Computed values

[r2SCAN, from the Fermi surface] Nb2OF4 (space group Im-3m): mean plasma frequency = 2.19 eV